{"formula": "Sb2O3", "sg": "C2/m", "xc": "rev-vdW-DF2", "photon energy at which the absorption coefficient reaches 10 μm⁻¹ [eV]": 2.443, "R at 589 nm [%]": 28.61, "index of refraction at 589 nm": 3.266, "extinction coefficient κ (λ = 589 nm)": 0.318, "index of refraction at 193 nm": 1.647, "extinction coefficient κ (λ = 193 nm)": 1.856, "measured": "Sb2O3 (valentinite): refractive index 2.35 (at 589 nm, orthorhombic)"}
{"formula": "RaPtCl6", "sg": "R-3m", "case": "+1.5% biaxial strain parallel to (0001)", "xc": "MN12-SX", "photon energy at which the absorption coefficient reaches 10 μm⁻¹ [eV]": 3.967, "R at 589 nm [%]": 12.10, "index of refraction at 589 nm": 2.067, "extinction coefficient κ (λ = 589 nm)": 0.000, "index of refraction at 193 nm": 1.681, "extinction coefficient κ (λ = 193 nm)": 1.042}
{"formula": "InHgGaF6", "sg": "P312", "xc": "HSE06 hybrid DFT", "photon energy at which the absorption coefficient reaches 10 μm⁻¹ [eV]": 2.613, "R at 589 nm [%]": 11.06, "index of refraction at 589 nm": 1.997, "extinction coefficient κ (λ = 589 nm)": 0.000, "index of refraction at 193 nm": 1.798, "extinction coefficient κ (λ = 193 nm)": 0.858}
{"formula": "PbN3Br", "sg": "P21/m", "case": "at the lattice parameters of PbN3Cl", "xc": "HSE06 hybrid DFT", "photon energy at which the absorption coefficient reaches 10 μm⁻¹ [eV]": 3.932, "R at 589 nm [%]": 17.26, "index of refraction at 589 nm": 2.421, "extinction coefficient κ (λ = 589 nm)": 0.000, "index of refraction at 193 nm": 2.169, "extinction coefficient κ (λ = 193 nm)": 1.773}
{"formula": "NaHg2InS4", "sg": "Cm", "xc": "r2SCAN meta-GGA", "photon energy at which the absorption coefficient reaches 10 μm⁻¹ [eV]": 2.232, "R at 589 nm [%]": 21.39, "index of refraction at 589 nm": 2.648, "extinction coefficient κ (λ = 589 nm)": 0.409, "index of refraction at 193 nm": 2.263, "extinction coefficient κ (λ = 193 nm)": 1.223}
{"formula": "AgGaSO", "sg": "C2", "xc": "B1WC", "remark": "doubtful: a label or description may not fit the structure that was computed", "photon energy at which the absorption coefficient reaches 10 μm⁻¹ [eV]": 3.462, "R at 589 nm [%]": 18.79, "index of refraction at 589 nm": 2.525, "extinction coefficient κ (λ = 589 nm)": 0.099, "index of refraction at 193 nm": 2.286, "extinction coefficient κ (λ = 193 nm)": 1.091}
{"formula": "ordered AuTe0.25Se0.25S1.5", "sg": "P1", "case": "at the lattice parameters of Ag4TeSeS6", "xc": "HSE06 hybrid DFT", "photon energy at which the absorption coefficient reaches 10 μm⁻¹ [eV]": 2.139, "R at 589 nm [%]": 34.42, "index of refraction at 589 nm": 3.791, "extinction coefficient κ (λ = 589 nm)": 0.410, "index of refraction at 193 nm": 2.110, "extinction coefficient κ (λ = 193 nm)": 1.923}
{"formula": "Pb2ScBiSn2O9", "sg": "Cmmm", "xc": "DFT (PBEsol)", "photon energy at which the absorption coefficient reaches 10 μm⁻¹ [eV]": 2.814, "R at 589 nm [%]": 25.38, "index of refraction at 589 nm": 3.030, "extinction coefficient κ (λ = 589 nm)": 0.032, "index of refraction at 193 nm": 1.977, "extinction coefficient κ (λ = 193 nm)": 2.086}
{"formula": "Li8SnGeO8", "sg": "Amm2", "case": "+3% shear strain between [010] and [001]", "xc": "evGW@r2SCAN", "photon energy at which the absorption coefficient reaches 10 μm⁻¹ [eV]": 7.116, "R at 589 nm [%]": 5.463, "index of refraction at 589 nm": 1.610, "extinction coefficient κ (λ = 589 nm)": 0.000, "index of refraction at 193 nm": 1.829, "extinction coefficient κ (λ = 193 nm)": 0.000}
{"formula": "Na2LiPSe4", "sg": "I-4", "xc": "DFT (PBEsol)", "photon energy at which the absorption coefficient reaches 10 μm⁻¹ [eV]": 2.947, "R at 589 nm [%]": 22.58, "index of refraction at 589 nm": 2.808, "extinction coefficient κ (λ = 589 nm)": 0.074, "index of refraction at 193 nm": 1.978, "extinction coefficient κ (λ = 193 nm)": 1.647}
{"formula": "K2NaYCl6", "sg": "R-3", "case": "+3% biaxial strain parallel to (0001)", "xc": "HSE06 hybrid DFT", "photon energy at which the absorption coefficient reaches 10 μm⁻¹ [eV]": 6.869, "R at 589 nm [%]": 5.454, "index of refraction at 589 nm": 1.609, "extinction coefficient κ (λ = 589 nm)": 0.000, "index of refraction at 193 nm": 2.009, "extinction coefficient κ (λ = 193 nm)": 0.001}
{"formula": "yttrium borate", "sg": "R-3c", "xc": "TASK", "photon energy at which the absorption coefficient reaches 10 μm⁻¹ [eV]": 7.950, "R at 589 nm [%]": 6.415, "index of refraction at 589 nm": 1.678, "extinction coefficient κ (λ = 589 nm)": 0.000, "index of refraction at 193 nm": 1.884, "extinction coefficient κ (λ = 193 nm)": 0.000}
{"formula": "La2ScAlO6", "sg": "R-3", "xc": "HSE06 hybrid DFT", "photon energy at which the absorption coefficient reaches 10 μm⁻¹ [eV]": 6.753, "R at 589 nm [%]": 11.55, "index of refraction at 589 nm": 2.030, "extinction coefficient κ (λ = 589 nm)": 0.000, "index of refraction at 193 nm": 2.648, "extinction coefficient κ (λ = 193 nm)": 0.030}
{"formula": "ordered chalcopyrite zinc tin phosphide", "xc": "r2SCAN meta-GGA", "photon energy at which the absorption coefficient reaches 10 μm⁻¹ [eV]": 2.182, "R at 589 nm [%]": 36.45, "index of refraction at 589 nm": 4.013, "extinction coefficient κ (λ = 589 nm)": 0.357, "index of refraction at 193 nm": 1.439, "extinction coefficient κ (λ = 193 nm)": 2.540}
{"formula": "ordered Si0.5Sn0.5", "sg": "P3m1", "xc": "TASK", "photon energy at which the absorption coefficient reaches 10 μm⁻¹ [eV]": 2.253, "R at 589 nm [%]": 38.26, "index of refraction at 589 nm": 4.218, "extinction coefficient κ (λ = 589 nm)": 0.314, "index of refraction at 193 nm": 0.977, "extinction coefficient κ (λ = 193 nm)": 2.599}
{"formula": "InAl5As4P2", "sg": "P3m1", "case": "at 2 GPa", "xc": "r2SCAN meta-GGA", "photon energy at which the absorption coefficient reaches 10 μm⁻¹ [eV]": 3.216, "R at 589 nm [%]": 27.50, "index of refraction at 589 nm": 3.205, "extinction coefficient κ (λ = 589 nm)": 0.000, "index of refraction at 193 nm": 1.569, "extinction coefficient κ (λ = 193 nm)": 2.858}
{"formula": "gurimite (barium orthovanadate)", "case": "under uniaxial strain of +1% in the [1-100] direction", "xc": "DD-RSH-CAM", "photon energy at which the absorption coefficient reaches 10 μm⁻¹ [eV]": 7.228, "R at 589 nm [%]": 9.049, "index of refraction at 589 nm": 1.861, "extinction coefficient κ (λ = 589 nm)": 0.000, "index of refraction at 193 nm": 2.233, "extinction coefficient κ (λ = 193 nm)": 0.000}
{"formula": "LiSeAsS", "sg": "Cm", "case": "+1% biaxial strain parallel to (100)", "xc": "r2SCAN meta-GGA", "photon energy at which the absorption coefficient reaches 10 μm⁻¹ [eV]": 0.851, "R at 589 nm [%]": 37.99, "index of refraction at 589 nm": 3.109, "extinction coefficient κ (λ = 589 nm)": 1.780, "index of refraction at 193 nm": 2.161, "extinction coefficient κ (λ = 193 nm)": 1.476}
{"formula": "Rb2GeBr3Cl2I", "sg": "P1", "xc": "PBE0", "photon energy at which the absorption coefficient reaches 10 μm⁻¹ [eV]": 1.950, "R at 589 nm [%]": 19.23, "index of refraction at 589 nm": 2.283, "extinction coefficient κ (λ = 589 nm)": 0.727, "index of refraction at 193 nm": 2.639, "extinction coefficient κ (λ = 193 nm)": 0.901}
{"formula": "SrCuSeF", "sg": "P4/nmm", "xc": "MS2", "photon energy at which the absorption coefficient reaches 10 μm⁻¹ [eV]": 2.830, "R at 589 nm [%]": 21.74, "index of refraction at 589 nm": 2.738, "extinction coefficient κ (λ = 589 nm)": 0.143, "index of refraction at 193 nm": 2.624, "extinction coefficient κ (λ = 193 nm)": 1.897}
{"formula": "SnCd2HgS4", "sg": "I-42m", "xc": "rMS-RPBEl", "photon energy at which the absorption coefficient reaches 10 μm⁻¹ [eV]": 1.659, "R at 589 nm [%]": 14.98, "index of refraction at 589 nm": 2.063, "extinction coefficient κ (λ = 589 nm)": 0.569, "index of refraction at 193 nm": 1.882, "extinction coefficient κ (λ = 193 nm)": 1.720}
{"formula": "Pb2Li2STeF2", "sg": "P4mm", "case": "at the lattice parameters of Ba2Li2STeF2", "xc": "rev-vdW-DF2", "photon energy at which the absorption coefficient reaches 10 μm⁻¹ [eV]": 2.358, "R at 589 nm [%]": 30.53, "index of refraction at 589 nm": 3.464, "extinction coefficient κ (λ = 589 nm)": 0.135, "index of refraction at 193 nm": 1.389, "extinction coefficient κ (λ = 193 nm)": 1.517}
{"formula": "OsCuC5N6O", "sg": "I4mm", "xc": "r2SCAN meta-GGA", "photon energy at which the absorption coefficient reaches 10 μm⁻¹ [eV]": 3.293, "R at 589 nm [%]": 9.636, "index of refraction at 589 nm": 1.900, "extinction coefficient κ (λ = 589 nm)": 0.012, "index of refraction at 193 nm": 1.663, "extinction coefficient κ (λ = 193 nm)": 1.086}
{"formula": "Sr2LaTaO6", "sg": "R-3", "xc": "DD-r2SCANH", "photon energy at which the absorption coefficient reaches 10 μm⁻¹ [eV]": 6.687, "R at 589 nm [%]": 10.06, "index of refraction at 589 nm": 1.929, "extinction coefficient κ (λ = 589 nm)": 0.000, "index of refraction at 193 nm": 2.522, "extinction coefficient κ (λ = 193 nm)": 0.020}
{"formula": "InAlCl6", "sg": "C2", "case": "+1.5% uniaxial strain along [100], other dimensions held", "xc": "HSE06+D3", "photon energy at which the absorption coefficient reaches 10 μm⁻¹ [eV]": 5.598, "R at 589 nm [%]": 7.834, "index of refraction at 589 nm": 1.777, "extinction coefficient κ (λ = 589 nm)": 0.000, "index of refraction at 193 nm": 1.987, "extinction coefficient κ (λ = 193 nm)": 0.381}
{"formula": "NaCuSe", "sg": "Cmme", "case": "+1% biaxial strain parallel to (001)", "xc": "HSE06 hybrid DFT", "photon energy at which the absorption coefficient reaches 10 μm⁻¹ [eV]": 4.038, "R at 589 nm [%]": 15.44, "index of refraction at 589 nm": 2.295, "extinction coefficient κ (λ = 589 nm)": 0.000, "index of refraction at 193 nm": 1.976, "extinction coefficient κ (λ = 193 nm)": 1.557}
{"formula": "BaFeSbO6", "sg": "P312", "case": "on the lattice of BaRuSbO6", "xc": "HSE06 hybrid DFT", "photon energy at which the absorption coefficient reaches 10 μm⁻¹ [eV]": 3.169, "R at 589 nm [%]": 16.42, "index of refraction at 589 nm": 2.362, "extinction coefficient κ (λ = 589 nm)": 0.000, "index of refraction at 193 nm": 1.555, "extinction coefficient κ (λ = 193 nm)": 0.647}
{"formula": "BeZn5S4Te2", "sg": "R3", "xc": "r2SCAN meta-GGA", "photon energy at which the absorption coefficient reaches 10 μm⁻¹ [eV]": 3.544, "R at 589 nm [%]": 21.55, "index of refraction at 589 nm": 2.733, "extinction coefficient κ (λ = 589 nm)": 0.016, "index of refraction at 193 nm": 2.319, "extinction coefficient κ (λ = 193 nm)": 2.354}
{"formula": "tungsten trioxide", "sg": "P6322", "case": "at the lattice parameters of TeO3", "xc": "r2SCAN50", "photon energy at which the absorption coefficient reaches 10 μm⁻¹ [eV]": 6.176, "R at 589 nm [%]": 15.87, "index of refraction at 589 nm": 2.324, "extinction coefficient κ (λ = 589 nm)": 0.000, "index of refraction at 193 nm": 3.749, "extinction coefficient κ (λ = 193 nm)": 0.697, "measured": "unstrained WO3 (P21/c): refractive index 2.5 (single crystal, 298 K, mean of principal indices, modified Chaulnes method)"}
{"formula": "Mg2Zn5S5Se2", "sg": "Cm", "xc": "r2SCAN meta-GGA", "photon energy at which the absorption coefficient reaches 10 μm⁻¹ [eV]": 3.937, "R at 589 nm [%]": 17.67, "index of refraction at 589 nm": 2.450, "extinction coefficient κ (λ = 589 nm)": 0.000, "index of refraction at 193 nm": 2.572, "extinction coefficient κ (λ = 193 nm)": 2.054}
{"formula": "ordered Mg0.5Hg0.5GeP2", "sg": "I-4", "case": "under uniaxial strain of -1.2% in the [001] direction", "xc": "r2SCAN meta-GGA", "photon energy at which the absorption coefficient reaches 10 μm⁻¹ [eV]": 2.133, "R at 589 nm [%]": 39.25, "index of refraction at 589 nm": 4.314, "extinction coefficient κ (λ = 589 nm)": 0.405, "index of refraction at 193 nm": 1.603, "extinction coefficient κ (λ = 193 nm)": 2.345}
{"formula": "PbGe2Si5", "sg": "Pmm2", "case": "under 6 GPa", "xc": "TASK", "remark": "doubtful: so small a gap may close between the k-points", "photon energy at which the absorption coefficient reaches 10 μm⁻¹ [eV]": 2.444, "R at 589 nm [%]": 36.51, "index of refraction at 589 nm": 4.041, "extinction coefficient κ (λ = 589 nm)": 0.220, "index of refraction at 193 nm": 1.416, "extinction coefficient κ (λ = 193 nm)": 2.882}